First-principles data

compound & symmetry & case & functional & remark & result \\
\hline
ordered Hf$_{0.5}$Zr$_{0.5}$O$_{2}$ & P$\bar{1}$, #2 & gallium-for-hafnium substitution, an ordered alloy & DD-RSH-CAM & this charge state isn't settled & shortest Ga–O separation, defect charge +1 1.90 Å; Δr(Ga) from the lattice site, q = +1 0.18 Å; shortest Ga–O separation, defect charge -1 1.92 Å; Δr(Ga) from the lattice site, q = -1 0.18 Å; shortest Ga–O separation, defect charge -2 1.90 Å; Δr(Ga) from the lattice site, q = -2 0.35 Å \\
B-Nb2O5 & C2/c & Ga on Nb's site & DD-RSH-CAM & - & shortest Ga–O separation, defect charge 0 1.84 Å; Δr(Ga) from the lattice site, q = 0 0.24 Å; shortest Ga–O separation, defect charge -1 1.94 Å; Δr(Ga) from the lattice site, q = -1 0.20 Å; shortest Ga–O separation, defect charge -2 1.89 Å; Δr(Ga) from the lattice site, q = -2 0.12 Å \\